Calculated properties

DFT (LDA) gives CaNiF<sub>6</sub> [#148] (+3.6% biaxial strain parallel to (11-20)) a calculated lowest direct band-gap energy E<sub>dir</sub> of 1.517 eV.

DFT-r2SCAN predicts that KLuO<sub>2</sub> [#194] (pressure: 10 GPa) has a calculated lowest direct band-gap energy E<sub>dir</sub> of 4.623 eV.

r²SCAN0 predicts that C<sub>13</sub>H<sub>16</sub>Ru [#2] (pressure: 4 GPa) has a calculated lowest direct band-gap energy E<sub>dir</sub> of 5.175 eV.

r²SCAN0 predicts that KInS2 [C2] has a calculated lowest direct band-gap energy E<sub>dir</sub> of 4.332 eV.

HSE06+D3 gives C<sub>8</sub>H<sub>26</sub>Al<sub>2</sub>N<sub>4</sub> [#2] a calculated lowest direct band-gap energy E<sub>dir</sub> of 5.137 eV.

DFT-r2SCAN predicts that HfV<sub>3</sub>O<sub>6</sub> [#148] (-2.4% biaxial strain parallel to (0001)) has a calculated lowest direct band-gap energy E<sub>dir</sub> of 1.440 eV.

WC predicts that 21R-SiC (-3% strain along [1-100], no Poisson relaxation) has a calculated lowest direct band-gap energy E<sub>dir</sub> of 2.805 eV. When unstrained SiC (3C, F-43m) is measured, the smallest direct gap is 6.0 eV (298 K).

DFT-r2SCAN gives Ga5Al3Se7S [P3m1] (at 2 GPa) a calculated lowest direct band-gap energy E<sub>dir</sub> of 1.353 eV.

r²SCANh predicts that La<sub>2</sub>PbSnO<sub>6</sub> [#146] has a calculated lowest direct band-gap energy E<sub>dir</sub> of 3.993 eV and a median photon energy of the optical transitions of 8.301 eV.

DFT-PBEsol predicts that AlGeTaO6 [P42nm] (+3% uniaxial strain along [001]) has a calculated lowest direct band-gap energy E<sub>dir</sub> of 1.759 eV.

rMGGAC predicts that Rb2CdGeO4 [I-4] has a calculated lowest direct band-gap energy E<sub>dir</sub> of 3.459 eV.

HSE06+D3 gives C18H12Br4 [P-1] (+2.4% biaxial strain in the (001) plane, other dimensions held) a calculated lowest direct band-gap energy E<sub>dir</sub> of 2.250 eV.

DFT-HSE06 gives sulvanite-type Cu<sub>3</sub>VSe<sub>4</sub> (initialized in the P-43m phase) a calculated lowest direct band-gap energy E<sub>dir</sub> of 2.064 eV.

mTASK gives LaBiIn<sub>2</sub>O<sub>6</sub> [#31] a calculated lowest direct band-gap energy E<sub>dir</sub> of 4.196 eV.

DFT-r2SCAN gives LiCa<sub>2</sub>AgCl<sub>6</sub> [#146] (pressure: 1 GPa) a calculated lowest direct band-gap energy E<sub>dir</sub> of 4.380 eV.

r²SCAN+D3(BJ) gives Ba<sub>2</sub>SrCl<sub>6</sub> [#189] (using the Ba<sub>2</sub>SrBr<sub>6</sub> cell parameters) a calculated lowest direct band-gap energy E<sub>dir</sub> of 4.843 eV.

DFT-HSE06 predicts that Si<sub>2</sub>CN<sub>4</sub> [#41] (-0.5% [010] uniaxial strain) has a calculated lowest direct band-gap energy E<sub>dir</sub> of 5.874 eV, a hole effective mass (harmonic mean over directions) of 1.822 m0, a strain energy E<sub>s</sub> of 0.388 meV atom⁻¹ and an axial stress under uniaxial loading (tensile positive) of -1.844 GPa.

DFT (LDA) predicts that ZrTeBrI [R3m] has a calculated lowest direct band-gap energy E<sub>dir</sub> of 0.813 eV.

DFT-HSE06 predicts that PbHgZn<sub>2</sub>Te<sub>4</sub> [#156] has a calculated lowest direct band-gap energy E<sub>dir</sub> of 1.653 eV and a median photon energy of the optical transitions of 4.489 eV.

PBEsol0 predicts that Sr<sub>3</sub>GeO [#62] (+2.4% [010] uniaxial strain) (remark: doubtful: the k-mesh, or the interpolation on it, may be too coarse) has a calculated lowest direct band-gap energy E<sub>dir</sub> of 1.351 eV.

HSE06+D3 gives AuH4WNTe4 [I-4] a calculated lowest direct band-gap energy E<sub>dir</sub> of 1.302 eV.

PBEsol+D3(BJ) predicts that In<sub>2</sub>GaSe<sub>2</sub>S [#156] has a calculated lowest direct band-gap energy E<sub>dir</sub> of 0.548 eV.

B3PW91 gives ordered Cs<sub>0.5</sub>Rb<sub>0.5</sub>Br<sub>0.5</sub>I<sub>0.5</sub> [#123] (-3% [100] uniaxial strain) a calculated lowest direct band-gap energy E<sub>dir</sub> of 5.402 eV.

WC gives β-Ga<sub>2</sub>Se<sub>3</sub> [#9] (-0.5% [010] uniaxial strain) a calculated lowest direct band-gap energy E<sub>dir</sub> of 1.041 eV. Experimentally, unstrained Ga2Se3 (β, Cc) has a band gap of 1.98 eV (300 K, electrical).